Q: What does r²SCAN on HSE06 geometries give for a substitutional indium impurity at the aluminum site (In_{Al}) in α-aluminium oxide (charge +1, spin 1/2, about C1 symmetry, nucleus: Al with 6 O at 1.82 to 1.96 Å, 1.95 Å from the atom with the most spin) (remark: the isotropic part lacks core polarization)?
A: The isotropic ²⁷Al hyperfine coupling a is -9.95 MHz and the axial ²⁷Al hyperfine coupling b (A∥ = a + 2b) is 0.52 MHz.

Task: estimate the optB88-vdW//r²SCAN+rVV10 result for the reaction [C4H9S]* + MoO2Cl2 → Cl* + [C4H9S]MoO2Cl at a full inhibitor layer of butanethiol (bound by BuSH + OH* → C4H9S* + H2O; 4.1 per nm²), less one molecule per cell, on Mo native oxide, modeled as a-MoO3 with 4.1 OH/nm² (slab cell with a surface area of 1.46 nm²) (remark: not checked against measurements; its electronic state is in doubt; one patch of a glass that a learned potential made).
Answer: reaction energy (from the separated reactants to the separated products) 0.34 eV

Task: estimate the harmonic free energies on r²SCAN+rVV10//rev-vdW-DF2 result for F/Ti5Si3(0001) adlayer system with atomic F on the mixed Si/Ti termination (lateral cell area: 1.44 nm²) (remark: not checked against measurements; rough, and ignores reactions; a lower bound, as no denser layer was counted).
Answer: equilibrium coverage (200 °C, under 10 Pa of F2) 18.1 per nm², equilibrium coverage (300 °C, under 10 Pa of F2) 18.1 per nm² and equilibrium coverage (400 °C, under 10 Pa of F2) 18.1 per nm²

Task: estimate the r²SCAN+rVV10 result for a slab model of the monoclinic HfO2 (-111) surface (P21/c, free-standing, 3 cation layers) (H2O coverage of 4 per 44 Å² on each side) (remark: not checked against measurements; some molecules are loosely bound and turn easily; sensitive to the arrangement of H; the k-mesh can miss a band edge).
Answer: ionisation energy (face with the higher vacuum level) 5.52 eV, ionisation energy (face with the lower vacuum level) 5.48 eV, electron affinity (face with the higher vacuum level) 0.68 eV, electron affinity (face with the lower vacuum level) 0.65 eV and computed band gap (counting any surface states) 4.83 eV

Q: What does rev-vdW-DF2//r²SCAN+rVV10 give for the reaction HfCl4 → HfCl3* + Cl* at a full inhibitor layer of acetylacetone (enol) (bound by Hacac → C5H7O2* + H*; 2.6 per nm²), less one molecule per cell, on clean (001) surface of C54-TiSi2 (slab cell with a surface area of 1.57 nm²) (remark: not checked against measurements; the slab has a lower form)?
A: The reaction energy (from the separated reactants to the adsorbed products) is -2.56 eV.

Task: estimate the DD-PBE0 on HSE06 geometries result for a substitutional gallium impurity at the silicon site neighboring a substitutional nitrogen impurity at the oxygen site (Ga_{Si}–N_{O}) in quartz (silicon(IV) oxide) (space group P3221, No. 154) (charge 0, spin 1, about C1 symmetry, nucleus: Si with 3 O at 1.59 Å and 1 N at 1.77 Å, 1.77 Å from the atom with the most spin).
Answer: net spin on the atom (in its Voronoi cell) 0.008 electrons

Task: estimate the a collision-limit estimate on ωB97M(2)//PBE0-D3(BJ) result for the gas-phase reaction Ga(dmap) → Ga + dmap (dmap: 1-dimethylamino-2-propoxo) (remark: not checked against measurements).
Answer: log10 of an upper bound on the high-pressure rate constant in s⁻¹ (200 °C) -31.5, log10 of an upper bound on the high-pressure rate constant in s⁻¹ (300 °C) -23.0 and log10 of an upper bound on the high-pressure rate constant in s⁻¹ (400 °C) -17.0

Task: estimate the r²SCAN+rVV10//rev-vdW-DF2 result for the reaction Si2H6* → SiH3SiH2* + H* on Ru(0001) precovered with 1.9 acac per nm² (1.59 nm² cell, acac: acetylacetonate) (remark: the same calculation in rev-vdW-DF2 missed its lab check on clean surfaces' barriers; an adsorbate has partly split; it may split as it lands).
Answer: activation barrier from the adsorbed reactant 0.02 eV

Task: estimate the r²SCAN+rVV10 result for Cu ad-cluster of 6 atoms on Mo(110) (lowest-energy 3D or upright configuration).
Answer: shortest Cu-Cu distance within the cluster 2.32 Å, shortest distance to a surface Mo atom 2.45 Å, net Bader charge on the cluster -1.13 e, net Hirshfeld spin moment on the cluster 0.0 μB and adhesion energy against the free cluster frozen in this shape (positive if bound) 12.39 eV

Q: What does PBEsol give for wurtzite ZnO doped with 50% Be on the cation sites (zero stress, single Zn24Be24O48 SQS, monodomain state) (remark: the same calculation in r2SCAN+rVV10 missed its lab check; functionals disagree widely)?
A: The piezoelectric constant d33 is 4.6 pm/V and the piezoelectric constant d33,f of a clamped film (along c) is 2.55 pm/V.

Task: estimate the r²SCAN+rVV10//rev-vdW-DF2 result for HiPr-amd adsorbed on Si-terminated NiSi2(111) (HiPr-amd: N,N'-diisopropylacetamidine) (remark: the same calculation in rev-vdW-DF2 missed its lab check on binding energies).
Answer: harmonic free energy of adsorption at 10 Pa (200 °C) -0.05 eV, harmonic free energy of adsorption at 10 Pa (300 °C) 0.26 eV and harmonic free energy of adsorption at 10 Pa (400 °C) 0.56 eV

Task: estimate the HSE06-D3(BJ)//r²SCAN+rVV10 result for the reaction Ga(CH3)2* + H* → GaCH3* + CH4(g) (elimination from an adsorbed fragment; the group's CH3 leaves with the other site's H) at neighbouring atoms of two dimers in one row (Ge-Ga(CH3)2 and Ge-H) on Ge(001)-(2×1) with all other surface sites capped by H (lateral cell area of 2.56 nm²) (remark: not checked against measurements).
Answer: reaction energy (to the separated products) 0.19 eV, reaction energy (to the adsorbed products, before desorption) 0.19 eV and desorption energy of the gaseous product 0.00 eV